{"formula": "aqueous cleavage of the Si-O bond of Si(OH)3-OB(OH)3⁻ (a cluster model of borosilicate glass) by HF with H3PO4", "case": "3 further explicit waters, etchant at 1 mol/L, its parts already together, an alternative to the lowest path found, associative path", "xc": "LC-ωPBE-D3(BJ)/SMD//B3LYP-D4", "remark": "this method missed its lab check", "Gibbs energy barrier at 25 °C (largest rise from the reactants or any minimum reached first) [kJ/mol]": 59.4}
{"formula": "Si dangling bond (backed by two O and one Si) with As in place of the Si near the interface of SiO2 on Si(001) (model 2)", "case": "0.9 Å into the amorphous SiO2 from interface 1", "xc": "r2SCAN", "remark": "one site in one model; the defect moves or rebonds away from this site; not checked against measurements", "passivation reaction energy (negative if exothermic) exchanging atoms with grey As and Si (Fermi level at mid-gap of Si) [eV]": 2.44}
{"formula": "pyridine adsorbed on bare anatase TiO2(001)", "case": "coverage 0.78 per nm², intact", "xc": "HSE06-D3//r2SCAN+rVV10", "remark": "the real surface's reconstruction is left out; the surface is metastable, as it has a lower form; a bond of the surface opens", "adsorption energy (negative if bound) [eV]": -1.74}
{"formula": "unterminated amorphous Al2O3", "case": "recoil ejection of O from the surface, kick along the outward normal to the O atom, which has 3 O-Al bonds to the surface and lies 0.71 Å below the highest atom, 1.11 nm² cell at 0 K, one trajectory after a recoil of 12.44 eV", "xc": "r2SCAN molecular dynamics", "remark": "a learned potential made the glass", "gain in potential energy (at 4.48 fs) [eV]": 1.37, "gain in potential energy (at 9.44 fs) [eV]": 4.12, "gain in potential energy (at 14.34 fs) [eV]": 6.17, "gain in potential energy (at 21.62 fs) [eV]": 7.67, "gain in potential energy (at 30.29 fs) [eV]": 8.41, "gain in potential energy (at 40.03 fs) [eV]": 9.19}
{"formula": "4H-SiC(000-1) with one H on each top C atom", "case": "etch step (*Si)3CH + O(g) → (*Si)3C• + OH(g) (O• taking H), 0.98 nm² cell", "xc": "RPBE//r2SCAN+rVV10", "remark": "not checked against measurements; its electronic state is in doubt; on the hexagonally stacked one of this polytype's two terraces", "reaction energy (from the separated reactants to the adsorbed products, before desorption) [eV]": -0.69, "desorption energy of the gaseous product [eV]": 0.32}
{"formula": "reaction Ru(CH2CHCH2)2(cod)* → Ru(cyclo[CCH2CH2CHCHCH2CH2CH])(CH2CHCH2)2* + H* on Ru(0001) precovered with 7.5 O per nm²", "case": "1.59 nm² cell, cod: 1,5-cyclooctadiene", "xc": "r2SCAN+rVV10//rev-vdW-DF2", "remark": "the same calculation in rev-vdW-DF2 missed its lab check on clean surfaces' barriers; the barrier may be too high, as the path starts above the reactants' lowest state", "activation barrier from the adsorbed reactant [eV]": 1.46, "energy of the transition state less that on the clean surface, both relative to the gas [eV]": 0.78}
{"formula": "bare (110)-oriented In0.5Ga0.5As substrate", "case": "etch step *InF + HF(g) → *InF-F + H (on 1 As) (HF splitting its H-F bond; once the site has reacted with 1 HF), 1.46 nm² cell", "xc": "HSE06-D3(BJ)//r2SCAN+rVV10", "remark": "not checked against measurements; a higher saddle may lie on the way; other bonds change too; the alloy is an ordered stand-in; the product isn't quite the equation's; the saddle covers only a later part of the step; the saddle covers only part of the step", "reverse barrier [eV]": 0.51}
{"formula": "monoclinic ZrO2", "case": "point defect N_i, net spin 1 μB at charge -2 and 0 μB at charge -3", "xc": "r2SCAN", "remark": "one charge is never the lowest (negative U); such values missed their lab check", "relaxation energy (charge -2, from the geometry of charge -3) [eV]": 1.52, "Huang Rhys factor (charge -2, from the geometry of charge -3)": 54, "effective phonon energy (charge -2, along the -2/-3 configuration coordinate) [meV]": 25, "relaxation energy (charge -3, from the geometry of charge -2) [eV]": 1.60, "Huang Rhys factor (charge -3, from the geometry of charge -2)": 54, "effective phonon energy (charge -3, along the -2/-3 configuration coordinate) [meV]": 26}
{"formula": "Co35W65 in amorphous form", "case": "melt-quenched, begun with parallel moments", "xc": "r2SCAN on PBEsol geometries", "remark": "not fully relaxed; this functional tends to overestimate metals' moments; a learned potential made the glass", "density of states at the Fermi level [states/(eV atom)]": 0.83}
{"formula": "Ge", "case": "In_Ge–P_Ge center, at the measured lattice, charge 0, atom: Ge with 1 P at 2.39 Å and 3 Ge at 2.45 to 2.47 Å, 2.4 Å from the defect", "xc": "PBEsol ΔSCF on r2SCAN geometries", "remark": "such values missed their lab check; one k-point can split like atoms by about 0.3 eV", "core-level Ge 2p binding-energy shift (relative to the perfect crystal) [eV]": 0.33}
{"formula": "clean amorphous HfO2", "case": "C atom (in C3H9Si; bonded to 3 H and Si; C-Si 1.90 Å) of reacted SiMe3Cl (split into C3H9Si (on O) and Cl (on Hf)), coverage 0.84 per nm²", "xc": "HSE06 ΔSCF on r2SCAN+rVV10 geometries", "remark": "not checked against measurements; one small patch, and a learned potential made the glass; other products may be lower", "core-level C 1s binding-energy shift (relative to C bonded to 3 H and Si in gaseous SiMe3Cl) [eV]": -0.55}
{"formula": "transition state for the gas-phase ligand-exchange reaction Ti(CH3)Br3 + Al(CH3)3 → Ti(CH3)2Br2 + Al(CH3)2Br", "case": "singlet path, step 2 of 2", "xc": "ωB97X-D3(BJ)", "Al-Br distance (bond that the reaction forms) [Å]": 2.33, "Al-Br Mayer bond order (bond that the reaction forms)": 0.83}